{"compound": "Sr2Hf3O8", "space_group": "C2/m", "method": "r²SCAN", "mean Bader charge on strontium atoms [e]": 1.65, "mean Bader charge on hafnium atoms [e]": 2.66, "mean Bader charge on oxygen atoms [e]": -1.41}
{"compound": "Bi2(SO4)3", "space_group": "C2/c", "method": "r²SCAN", "mean Bader charge on bismuth atoms [e]": 2.25, "mean Bader charge on sulfur atoms [e]": 4.11, "mean Bader charge on oxygen atoms [e]": -1.40}
{"compound": "Ba2PdP3", "space_group": "P21/c", "method": "r2SCAN+rVV10", "mean Bader charge on barium atoms [e]": 1.33, "mean Bader charge on palladium atoms [e]": -0.48, "mean Bader charge on phosphorus atoms [e]": -0.72}
{"compound": "La2NiBeI", "space_group": "P-6m2", "method": "r2SCAN+rVV10", "mean Bader charge on lanthanum atoms [e]": 1.27, "mean Bader charge on nickel atoms [e]": -2.22, "mean Bader charge on beryllium atoms [e]": 0.51, "mean Bader charge on iodine atoms [e]": -0.83}
{"compound": "Ba4B2ON4", "space_group": "Cmce", "method": "r²SCAN", "mean Bader charge on barium atoms [e]": 1.49, "mean Bader charge on boron atoms [e]": 2.05, "mean Bader charge on oxygen atoms [e]": -1.46, "mean Bader charge on nitrogen atoms [e]": -2.15}
{"compound": "Mg2As2O5", "space_group": "P-1", "method": "r²SCAN", "mean Bader charge on magnesium atoms [e]": 1.76, "mean Bader charge on arsenic atoms [e]": 1.77, "mean Bader charge on oxygen atoms [e]": -1.41}
{"compound": "KV2SbO8", "space_group": "Pnma", "method": "r²SCAN", "mean Bader charge on potassium atoms [e]": 0.90, "mean Bader charge on vanadium atoms [e]": 2.28, "mean Bader charge on antimony atoms [e]": 3.19, "mean Bader charge on oxygen atoms [e]": -1.08}
{"compound": "ScZn2Si2", "space_group": "C2/m", "method": "r²SCAN", "mean Bader charge on scandium atoms [e]": 1.55, "mean Bader charge on zinc atoms [e]": 0.05, "mean Bader charge on silicon atoms [e]": -0.83}
{"compound": "RhPSe", "space_group": "Pmn2_1", "method": "r²SCAN", "mean Bader charge on rhodium atoms [e]": 0.15, "mean Bader charge on phosphorus atoms [e]": 0.13, "mean Bader charge on selenium atoms [e]": -0.28}
{"compound": "KLaF4", "space_group": "Pnma", "method": "r²SCAN", "mean Bader charge on potassium atoms [e]": 0.89, "mean Bader charge on lanthanum atoms [e]": 2.37, "mean Bader charge on fluorine atoms [e]": -0.82}
{"compound": "La6P2Te3Se", "space_group": "C2/m", "method": "r2SCAN+rVV10", "mean Bader charge on lanthanum atoms [e]": 1.57, "mean Bader charge on phosphorus atoms [e]": -1.92, "mean Bader charge on tellurium atoms [e]": -1.35, "mean Bader charge on selenium atoms [e]": -1.50}
{"compound": "AgVF5", "space_group": "C2/c", "method": "r2SCAN+U", "mean Bader charge on silver atoms [e]": 0.88, "mean Bader charge on vanadium atoms [e]": 2.43, "mean Bader charge on fluorine atoms [e]": -0.66}
{"compound": "La3Bi2Se", "space_group": "Immm", "method": "r2SCAN+rVV10", "mean Bader charge on lanthanum atoms [e]": 1.55, "mean Bader charge on bismuth atoms [e]": -1.61, "mean Bader charge on selenium atoms [e]": -1.45}
{"compound": "La5CoAg2", "space_group": "Pbam", "method": "r²SCAN", "mean Bader charge on lanthanum atoms [e]": 0.98, "mean Bader charge on cobalt atoms [e]": -1.64, "mean Bader charge on silver atoms [e]": -1.63}
{"compound": "Mg3MoH6", "space_group": "R-3", "method": "r²SCAN", "mean Bader charge on magnesium atoms [e]": 1.65, "mean Bader charge on molybdenum atoms [e]": 0.11, "mean Bader charge on hydrogen atoms [e]": -0.85}
{"compound": "KAgCeBr6", "space_group": "P-31c", "method": "r2SCAN+rVV10", "mean Bader charge on potassium atoms [e]": 0.85, "mean Bader charge on silver atoms [e]": 0.57, "mean Bader charge on cerium atoms [e]": 2.07, "mean Bader charge on bromine atoms [e]": -0.58}
{"compound": "SrAsSe3", "space_group": "P2_1/c", "method": "r2SCAN+rVV10", "mean Bader charge on strontium atoms [e]": 1.55, "mean Bader charge on arsenic atoms [e]": 0.49, "mean Bader charge on selenium atoms [e]": -0.68}
{"compound": "Ga2SnI8", "space_group": "C2/m", "method": "r2SCAN+rVV10", "mean Bader charge on gallium atoms [e]": 1.05, "mean Bader charge on tin atoms [e]": 0.99, "mean Bader charge on iodine atoms [e]": -0.38}
{"compound": "SrMgAgAu2", "space_group": "I-4m2", "method": "r²SCAN", "mean Bader charge on strontium atoms [e]": 1.44, "mean Bader charge on magnesium atoms [e]": 1.53, "mean Bader charge on silver atoms [e]": -0.44, "mean Bader charge on gold atoms [e]": -1.26}
{"compound": "Li2MgHfS4", "space_group": "I-4m2", "method": "r²SCAN", "mean Bader charge on lithium atoms [e]": 0.90, "mean Bader charge on magnesium atoms [e]": 1.71, "mean Bader charge on hafnium atoms [e]": 2.30, "mean Bader charge on sulfur atoms [e]": -1.45}
{"compound": "HfPt2Al3", "space_group": "Pmc2_1", "method": "r²SCAN", "mean Bader charge on hafnium atoms [e]": 1.79, "mean Bader charge on platinum atoms [e]": -3.62, "mean Bader charge on aluminum atoms [e]": 1.82}
{"compound": "C16H12FNO5S", "space_group": "P-1", "method": "r2SCAN+rVV10", "mean Bader charge on carbon atoms [e]": 0.25, "mean Bader charge on hydrogen atoms [e]": 0.10, "mean Bader charge on oxygen atoms [e]": -1.28, "mean Bader charge on nitrogen atoms [e]": -1.26, "mean Bader charge on sulfur atoms [e]": 3.16, "mean Bader charge on fluorine atoms [e]": -0.68}
{"compound": "C2H8CdN4O8Re2S2", "space_group": "P21/c", "method": "r2SCAN+rVV10", "mean Bader charge on cadmium atoms [e]": 1.25, "mean Bader charge on rhenium atoms [e]": 2.92, "mean Bader charge on carbon atoms [e]": 1.09, "mean Bader charge on oxygen atoms [e]": -0.95, "mean Bader charge on nitrogen atoms [e]": -1.30, "mean Bader charge on hydrogen atoms [e]": 0.49}
{"compound": "La5Y6Sc", "space_group": "C2/m", "method": "r²SCAN", "mean Bader charge on lanthanum atoms [e]": -0.10, "mean Bader charge on yttrium atoms [e]": 0.15, "mean Bader charge on scandium atoms [e]": -0.36}